DFT results

Formula & Case & Method & Remark & Minimum Mn-Mn interatomic distance in the cluster [Å] & min. distance to a surface nitrogen atom [Å] & Cluster net charge from Bader analysis [e] & Total Hirshfeld spin moment of the cluster [Bohr magnetons] & E$_{adh}$ (vs. isolated cluster at its as-adsorbed geometry, positive if bound) [eV] \\
\hline
a 5-atom Mn cluster on θ-TaN(0001), with a full layer of NH in the places of the next N & lowest flat-lying form & PBEsol & an idealized termination; the flat form isn't level & 2.29 & 1.90 & 2.85 & 0.5 & 7.42 \\